Calculated properties

- (101)-oriented alpha-cristobalite SiO2 with 4.9 Q3 Si-OH surface sites per nm², band of the bend of CH bonded to two C (the 5th highest in wavenumber of 8 such; one mode per cell) at the reacting site after the step O-H* + SiPh(OMe)3 → O-SiPh(OMe)2* + MeOH, 1.6 nm² cell: rev-vdW-DF2 (remark: such values missed their lab check in r2SCAN+rVV10; the product may have lower forms) harmonic wavenumber 905 cm-1